{"compound": "a-InGaZnO₄ (low density, 5.53 g/cc)", "system": "In atom (bonded to 4 O at 2.03 to 2.10 Å), quenched, defect-free, sample ID 6", "method": "LAK on r2SCAN geometries", "remark": "such values missed their lab check, which had only other elements; a learned potential made the glass; the sign means little, as η is near 1", "quadrupole coupling C_Q of ¹¹⁵In [MHz]": -126}
{"compound": "the aqueous cleavage of the Si-H bond of Si(OH)3-H by F⁻", "system": "3 further explicit waters, etchant at 1 mol/L, associative path", "method": "PBE0-D3(BJ)/SMD//B3LYP-D4", "remark": "this method missed its lab check", "Gibbs energy of the reactant complex relative to the separated reactants (25 °C) [kJ/mol]": 3.8, "Gibbs energy of the first transition state relative to the separated reactants (Si-F forms, 25 °C) [kJ/mol]": 40.3, "Gibbs energy of the first intermediate relative to the separated reactants (adduct, 25 °C) [kJ/mol]": 31.8, "Gibbs energy of the second transition state relative to the separated reactants (Si-H breaks, 25 °C) [kJ/mol]": 66.4, "Gibbs energy of the second intermediate relative to the separated reactants (with the bond broken and a new group on the center, 25 °C) [kJ/mol]": 40.4, "Gibbs energy of the product complex relative to the separated reactants (25 °C) [kJ/mol]": -55.0}
{"compound": "(001)-oriented ferroelectric PbTiO₃ film (P4mm) sandwiched between short-circuited VN(001) electrodes", "system": "17 cation planes thick, ending in PbO, rock-salt VN strained to fit the film, abrupt single-domain model", "method": "r2SCAN+rVV10", "remark": "this method missed its lab check; the electrode is strained by up to 5.3%; carriers spilled into the film in r2SCAN+rVV10, so barriers and fields reflect a pinned band edge, not the interface; includes any change in the interface's bonding", "change in the electron barrier on polarization switching (pointing away from the electrode minus toward it) [eV]": -0.07, "change in the electron barrier on polarization switching (pointing away from the electrode minus toward it, scaled to a thick film) [eV]": -0.07, "effective screening length [Å]": -0.003}
{"compound": "H₂O adsorbed at bare 4H-SiC (112̄0)", "system": "molecular adsorption, coverage 0.93 nm⁻²", "method": "r2SCAN+rVV10", "remark": "this method missed its lab check; the search probably missed a loosely bound state; at best metastable, as a reacted form is lower in r2SCAN+rVV10", "adsorption energy (negative if bound) [eV]": 1.86}